DFT results

formula & space group & case & theory & remark & result \\
\hline
Ta_6 on Si(111):CH3, one CH3 per outermost Si atom & - & lowest-energy structure found, unreacted with the surface & DFT (PBEsol) & the same calculation in r2SCAN+rVV10 missed its lab check; rests on an intact structure that is metastable against reacting with the surface & energy required to break up into separate 4- and 2-atom clusters on the surface 7.15 eV; energy required to break up into separate 3- and 3-atom clusters on the surface 5.99 eV \\
corundum (Al2O3) & - & Hf(Al), ground-state configuration in each charge state & DD-r2SCAN & the supercell may bias an open shell's anisotropy; not checked against measurements & lowest principal value of the force dipole tensor at defect charge q = 0 (positive when it dilates the crystal) 12.9 eV; intermediate principal elastic dipole component, charge 0 (sign convention: positive = expansive) 23.0 eV; largest principal value of the elastic dipole tensor in charge state 0 (positive for lattice expansion) 23.0 eV \\
NiGe & Pnma & slip by [010] on (001), between atomic planes 1.00 Å apart, axes b < a < c & DFT (r2SCAN) & not checked against measurements & γus (normal and lateral relaxation) 1258 mJ/m²; position of the unstable stacking fault as a fraction of the slip vector (normal and lateral relaxation) 0.5 \\
Al(CH3)/Al3Ti(110) adlayer system with Al termination & - & supercell area of 1.4 nm² & optB88-vdW//rev-vdW-DF2 & not checked against measurements; at best metastable in rev-vdW-DF2 & mean reaction energy per adsorbate for forming the adlayer from Al(s), CH4(g) and H2(g), at 12.1 nm⁻² 0.65 eV; mean reaction energy per adsorbate for forming the adlayer from Al(s), CH4(g) and H2(g), at 12.9 nm⁻² 0.77 eV \\
Al(CH3)2Cl* + IrF6* -> Al(CH3)2ClF* + IrF5* on Al/Ir-terminated IrAl (110) & - & - & optB88-vdW//rev-vdW-DF2 & the same calculation in rev-vdW-DF2 missed its lab check; the surface itself rearranges; further bonds break past the saddle & activation energy Ea (reference: reactants adsorbed separately) 0.45 eV \\
LiRhGa2 & Fm-3m & (111)-oriented single crystal, current in the (111) plane at 90° to [10-1], completely diffuse boundary scattering at the surfaces & r2SCAN + a Boltzmann size-effect model & not checked against measurements; its bulk resistivity comes from a calculation that missed its lab check & square-wire resistivity at 295 K and 5 nm linewidth 31.7 uOhm cm; square-wire resistivity at 295 K and 10 nm linewidth 23.8 uOhm cm; square-wire resistivity at 295 K and 20 nm linewidth 20.0 uOhm cm \\
Pb:HfO2 in the non-polar Pbcn phase, with Pb on 9.38% of cation sites and compensating V_O on 4.69% of O sites & - & stress-free, Hf29Pb3O61 SQS supercell, one configuration & r2SCAN+rVV10 & - & average Bader charge of Pb 1.36 e; average Bader charge of Hf 2.72 e; average Bader charge of O -1.36 e \\
InGaZnO4 in a low-density amorphous state at 5.24 g/cm³ & - & O atom (bonded to 3 In; to 3 In and 1 Zn without the defect; 1.99 Å from the defect) at interstitial H (charge -1; as a hydroxyl; nearest metals Zn at 2.5 Å, Ga at 2.5 Å, In at 2.6 Å, In at 2.7 Å and Zn at 3.0 Å) & LAK on r2SCAN geometries & such values missed their lab check; a learned potential made the glass; metals trap two of the electrons, and in HSE06 such forms are almost never as stable as charge +1; includes a lasting rearrangement of the glass & electric quadrupole coupling constant C_Q of the O-17 nucleus 2.83 MHz \\
the gas-phase reaction WCl5(PH3) → WCl5 + PH3 & - & - & ωB97M-V//PBE0-D3(BJ) & this method missed its lab check; spin-orbit coupling is treated only roughly & ΔH_diss(298 K) of the bond 64.6 kJ/mol; reaction free energy at 298 K and 1 bar 23 kJ/mol; reaction free energy at 500 K and 1 bar -6 kJ/mol; reaction free energy at 700 K and 1 bar -33 kJ/mol \\
Pt segregated at the Σ5 (310)[001] symmetric tilt grain boundary in bcc Mo & - & 1 solute atom per 0.78 nm² & DFT (r2SCAN) & this method missed its lab check & E_seg at the most favorable segregation site, relative to a substitutional site in bulk Mo (negative if bound) -0.91 eV \\
beta-Ga2O3 & - & Hf(Ga)–V(Ga) pair, at the energy minimum of the migration path & hybrid DFT (HSE06) & depends on the cell's size; not checked against measurements & min eig(Pij), elastic dipole tensor, q = -2, EF − E_VBM = 0 (positive for expansion) 1.8 eV; elastic dipole tensor, middle principal component, q = -2, EF at VBM, positive if the defect expands the lattice 10.0 eV; most positive principal value of the elastic dipole tensor for charge state -2, Fermi level pinned at the VBM (positive for an expansive defect) 18.4 eV \\
gaseous benzotriazole & - & - & B2GP-PLYP-D3(BJ)//ωB97X-D3(BJ) & - & first vertical ionization energy 9.10 eV; adiabatic IP 8.90 eV \\
hydrogen-terminated silicon (100) (2×1, one hydrogen per dimer atom) compared to amorphous SiO2 with 4.1 OH groups per square nanometer & - & initial uptake of methoxo(methyl)bis(methylcyclopentadienyl)hafnium with no inhibitor, P_prec = 10 Pa & transition-state theory on ωB97M-V//r2SCAN+rVV10 (no better than guessing on published processes) & r2SCAN+rVV10 missed its lab check on sticking probabilities; first steps on ideal surfaces, not a film's selectivity; one patch of a glass that a learned potential made; the reference surface relaxed to a lower form; the slab has a lower form; this approach missed its lab check on selectivity; uptake on H-terminated Si may be too low & log10 uptake selectivity (rate on H-terminated Si over rate on SiO2) at 150 °C -14.9; log10 uptake selectivity (rate on H-terminated Si over rate on SiO2) at 250 °C -12.0; log10 uptake selectivity (rate on H-terminated Si over rate on SiO2) at 350 °C -10.0 \\
Al(EtCp)(CH3) adsorbed on Al/Co-terminated CoAl(110) & - & - & r2SCAN+rVV10//rev-vdW-DF2 & the same calculation in rev-vdW-DF2 missed its lab check; the slab's lower magnetic state isn't used & reaction energy of formation from solid aluminum, gaseous CH4 and gaseous H2 5.14 eV \\
OH-terminated amorphous HfO2 (6.7 OH nm⁻²) & - & reaction [C5H7O2]* + Hf(OtBu)4 → OtBu* + [C5H7O2]Hf(OtBu)3* (Hf(OtBu)4 = tetrakis(tert-butoxo)hafnium) at a full inhibitor layer of acetylacetone (enol) (bound by Hacac + OH* → C5H7O2* + H2O; 3.3 per nm²), 1.19 nm² supercell, gas pressure 10 Pa & transition-state theory on HSE06-D3(BJ)//r2SCAN+rVV10 & not checked against measurements; a higher saddle may lie on the way; an unconfirmed saddle; crowded by its periodic images; one patch of a glass that a learned potential made; with estimated vibrations & Arrhenius activation energy referenced to the adsorbed state at 250 °C 3.61 eV; log10[k(250 °C)/s⁻¹] for the adsorbed precursor state reacting -26.0 \\
hafnon (HfSiO4) & - & Sb(Si) & hybrid DFT (HSE06) & a charge may not be stable; the host's gap may be too narrow; this method missed its lab check & donor level (+1/0) above Ev 3.95 eV; donor level (+1/0) below Ec 3.26 eV; acceptor level (0/-1) above Ev 3.96 eV; acceptor level (0/-1) below Ec 3.26 eV \\
In migration along the Σ9 (221)[1-10] symmetrical tilt grain boundary in fcc Cu & - & - & RPBE & the same calculation in r2SCAN missed its lab check & Q along [1-10] (formation + migration) 0.76 eV \\
bare Ru(0001) & - & reaction Ru(tmm)(CO)3 → C7H5O3Ru* + H* (by C-H scission; Ru(tmm)(CO)3 = tricarbonyl(trimethylenemethane)ruthenium) at a full inhibitor layer of isopropanol (bound by iPrOH → C3H7O* + ½ H2; 3.8 per nm²), 1.57 nm² cell & rev-vdW-DF2//r2SCAN+rVV10 & not checked against measurements & transition-state energy referenced to the reactants at infinite separation 0.72 eV; Ea from the adsorbed state 1.08 eV; ΔETS, inhibited minus uninhibited surface, each at its best site 3.75 eV; ΔE, separated reactants → adsorbed products -0.01 eV \\
gaseous SiMe3(Me-amd) & - & Me-amd: N,N'-dimethylacetamidinato & PBE0-D3(BJ) & - & d_min(Si-C), central atom to ligand 1.868 angstrom; maximum Si-C distance between the central atom and its ligands 1.880 angstrom; d_min(Si-N), central atom to ligand 1.779 angstrom; maximum Si-N distance between the central atom and its ligands 2.770 angstrom; q(Si) of the central atom, IAO 1.28 e; central-atom Si charge from Bader charge analysis 2.92 e \\
the bcc W(110) / CsCl-type IrAl(110) junction & - & listed from the bottom up, matched at 4:2 surface cells, strained by up to 2.9%, close-packed rows parallel & DFT (r2SCAN) & an idealized interface & interlayer distance, lower W to upper IrAl 2.25 angstrom; d_min(W–Al) across the lower W/upper IrAl interface 2.72 angstrom; d_min(W–Ir) across the lower W/upper IrAl interface 2.72 angstrom \\
OH-terminated amorphous SiO2 (4.1 OH nm⁻²) & - & reaction WCl5 → WCl4* + Cl*, surface cell area 1.45 nm² & optB88-vdW//r2SCAN+rVV10 & not checked against measurements; one patch of a glass that a learned potential made; the slab has a lower form & ΔE, separated reactants → adsorbed products -1.31 eV \\
polar Pca2₁ Hf0.5Zr0.5O2 containing Sc on 12.5% of cation sites together with compensating O-site vacancies on 3.12% of O sites & - & (001) thin film under -2% biaxial strain, one quasirandom Hf14Zr14Sc4O62 supercell & DFT (PBEsol) & not checked against measurements; the polar phase is strongly distorted & a-axis length 5.105 angstrom; b lattice parameter 4.937 angstrom; unit-cell parameter c 5.136 angstrom \\
bare TiN(100) & - & C atom (bonded to 2 H, N and C; one of 2 alike) of intact adsorbed trimethyl(pyrrolidino)silane, coverage 0.86 per nm² & RPBE ΔSCF on r2SCAN+rVV10 geometries & its lab check passed, but had no case like this; the hole is probably overscreened in this small cell & C 1s binding energy (referenced to the Fermi level, calibrated to one measured line) 287.01 eV \\
a-Si3N4 with an areal density of 4.3 per nm² for NH2 and 4.3 per nm² for NH & - & reaction N-H* + MoO2Cl2 → N-MoO2Cl* + HCl at a full inhibitor layer of butyltrihydroxysilane (bound by Si(nBu)(OH)3 + NH2* → SiC4H11O3* + NH3; 3.4 per nm²), less one molecule per cell,, surface cell area 1.16 nm² & HSE06-D3(BJ)//r2SCAN+rVV10 & not checked against measurements; an unconfirmed saddle; its edge-sharing tetrahedra may be unusually reactive; one patch of a glass that a learned potential made; the reference layer relaxed to a lower form; the slab has a lower form & transition-state energy referenced to the reactants at infinite separation -1.07 eV; Ea from the adsorbed state 0.31 eV \\
the aqueous cleavage of the Si-O bond of SiF3-OSi(CH3)3 (a cluster model of a silylated oxide or low-k film) by H3PO4 & - & 3 further explicit waters, etchant at 1 mol/L, associative path & ωB97M-V/C-PCM//B3LYP-D4 & this method missed its lab check & reactant-complex free energy at 25 °C, referenced to the free reactants 42.9 kJ/mol; first transition-state free energy referenced to the reactants at infinite separation (silicon–oxygen bond formation, 25 °C) 42.7 kJ/mol; G_rel of the 1st intermediate (adduct, T = 25 °C, referenced to separated reactants) 28.2 kJ/mol; ΔG_TS2 relative to the free reactants (Si-O bond forming, T = 25 °C) 38.2 kJ/mol; ΔG(separated reactants → adduct Int2) at 25 °C 28.9 kJ/mol; Gibbs free energy of the third intermediate (adduct) relative to the separated reactants at 25 °C 28.6 kJ/mol \\
bare RuAl(110) & - & surface Al atom (bonded to 6 Ru and 4 Al, and to Hf of the adsorbate; 0.1 Å above the adsorbate-free surface's top heavy atom) beside intact adsorbed HfCp(NMe2)3, coverage 1.00 per nm² & r2SCAN on r2SCAN+rVV10 geometries & partly dissociated, with a bond stretched by over 18%; at best metastable, as a reacted form is lower & Bader atomic charge q(Al) in the electronic ground state 1.80 e; net Bader charge of the core-ionized aluminum atom, core-hole charge included 0.34 e \\
amorphous In-Zn-O with In:Zn = 1:1 & - & O atom (neighbours Zn at 1.94 Å (which has 4 O), Zn at 1.97 Å (4 O), In at 2.13 Å (6 O); 2.43 Å from the defect) at an O vacancy (charge +2; the missing O was bonded to 4 In; nearest metals In at 2.1 Å, In at 2.3 Å, In at 2.3 Å, In at 2.6 Å and Zn at 3.0 Å) & LAK with a full core hole on r2SCAN geometries & such values missed their lab check; a learned potential made the glass & O K-edge XAS onset shift vs. the same atom in the defect-free structure -0.62 eV; O K-edge absorption centroid shift relative to the same atom without the defect -0.16 eV \\
CaZrO3 with the defect pyrochlore structure & - & relaxed to zero stress & r2SCAN+rVV10 & not checked against measurements; the defect-pyrochlore cell is probably only metastable; the defect-pyrochlore cell's phonons weren't tested & energy difference ΔE relative to the perovskite structure 1850.1 meV per formula unit \\
gaseous AlMe3(NMe3) & - & name: trimethyl(trimethylamine)aluminium & binary-encounter-Bethe (BEB) theory on Hartree-Fock orbitals with an ωB97M-V threshold & not checked against measurements & 10 eV total electron ionisation (EI) cross-section 0.449 Å²; 12 eV total electron ionisation (EI) cross-section 1.27 Å²; 15 eV total electron ionisation (EI) cross-section 3.23 Å²; 20 eV total electron ionisation (EI) cross-section 8.30 Å²; 30 eV total electron ionisation (EI) cross-section 15.7 Å²; 50 eV total electron ionisation (EI) cross-section 21.7 Å² \\
O3 adsorbed on bare θ-TaN(0001), ending in Ta & - & coverage 1.12 per nm², reacted: split into 3 × O (on Ta), 2 O-O bonds opened & r2SCAN+rVV10 & the surface is metastable, as it has a lower form & shortest adsorbate–surface O–Ta distance 1.99 angstrom \\
Lu-substituted Ga0.75Sc0.25N in the zinc blende structure, with a Lu cation site fraction of 8.33% & - & stress-free, Ga32Sc12Lu4N48 SQS supercell, one configuration & DFT (PBEsol) & not checked against measurements & a-axis length 4.634 angstrom \\
gas-phase dissociative electron attachment e⁻ + BCl(OEt) → B(OEt)⁻ (as loosely held pieces) + Cl & - & - & B2GP-PLYP-D3(BJ)//ωB97X-D3(BJ) & not checked against measurements & thermochemical onset at 0 K 2.29 eV \\